Computed values

Q: What does PET-OMat-S (machine-learned potential) give for Ca₂La₂Zn₂Al [R3̄m, rhombohedral] (superlattice period 2 + 2)?
A: The C44 is 5.11 GPa, the ω_max(Γ) of the simulation cell is 220.2 cm-1, the ν_VRH is 0.346, the longitudinal wave speed c_L in a polycrystal is 3.198 km s⁻¹, the polycrystalline transverse sound velocity is 1.552 km s⁻¹ and the θ_D from elastic constants is 169.5 K.

Q: What does DFT-r2SCAN give for HfZrCdC [C2/m, monoclinic] (superlattice period 2 + 2)?
A: The density of states N(E) averaged over approximately E_F ± 0.4 eV is 0.377 states/eV per atom.

Task: estimate the DFT-PBEsol result for BaCaPt₄Bi₂Sb₂ [Pm, monoclinic] (superlattice period 1 + 1).
Answer: volume 24 A^3/atom

Task: estimate the DFT (LDA) result for Ti₂ON [P6̄2m, hexagonal] (superlattice period 1 + 1) (remark: doubtful: it includes the strain energy of another functional's geometry).
Answer: E_form -2.7 eV per atom

Q: What does rSCAN give for LaAuO₃ [Ama2, orthorhombic]?
A: The calculated band-gap energy is 2.1 eV.

Task: estimate the WC result for NiAgIn₄ [P4/mbm, tetragonal] (superlattice period 2 + 2).
Answer: density of states N(E) averaged over approximately E_F ± 0.4 eV 0.436 states/eV per atom

Q: What does DFT-PBEsol give for RbCs2Cu3P2 [R-3m]?
A: The average high-frequency dielectric constant is 7.058 and the polarization-averaged long-wavelength refractive index is 2.657.

Q: What does PET-OMAD-S (machine-learned potential) give for Hf2C [Fd-3m]?
A: The E_form is -0.7 eV per atom.